DFT results

[r2SCAN+rVV10] bare TiN(100) surface, reaction HexSH → C6H13S* + H* (by S-H scission, with the H going to the surface's N; HexSH = hexanethiol), lateral cell area: 1.16 nm²: Bader atomic charge of the Ti atom taking part in the reaction, at the transition state = 1.86 e, Bader atomic charge of the N atom taking part in the reaction, at the transition state = -1.75 e, Bader atomic charge of the S atom taking part in the reaction, at the transition state = -0.42 e, Bader atomic charge of the H atom taking part in the reaction, at the transition state = 0.28 e
[r2SCAN+rVV10] amorphous TiO2 with 4.1 OH per nm², reaction AcOH → OAc* + H* (by O-H scission; AcOH = acetic acid), 1.46 nm² cell (remark: one patch of a glass that a learned potential made): Bader atomic charge of the Ti atom taking part in the reaction, at the transition state = 2.32 e, Bader atomic charge of the H atom taking part in the reaction, at the transition state = 0.65 e